DFT results

## ordered Ta$_{1.5}$Nb$_{1.5}$CN$_{2}$ (space group Cm), at a pressure of 5 GPa
PBEsol results
lattice constant a: 12.04 Å
b-axis lattice constant: 2.982 Å
cell length c: 7.482 Å
theoretical density: 11.95 g/cc
mean nearest-neighbour (NN) spacing: 2.176 Å
shortest Nb nearest-neighbour distance: 2.161 Å

## ordered Hf$_{0.5}$Zr$_{0.5}$S$_{2}$, nanosheet, in-plane uniaxial ε = +2%, ⊥ shortest lattice translation
GLLB-SC results
hole effective mass (harmonic mean over directions): 0.316 m0

## rutile TiO2 (space group P42/mnm), +2.25% biaxial strain in the (001) plane, other dimensions held
PBE0 results
theoretical band gap: 4.02 eV
measured: unstrained TiO2 (rutile, P42/mnm): band gap 3.0 eV (bulk)

## Al$_{3}$PAs$_{2}$ (space group P3m1)
PBE results
low-frequency dielectric constant: 11.2